BiAlTe (space group Pnma) by optB88-vdW → net moment 0.0 μB per atom
Pt2S3 (space group R-3m, #166) by Meep, on r²SCAN+rVV10 → wire-grid extinction ratio at 248 nm 17.8 dB, wire-grid transmittance at 248 nm 42 %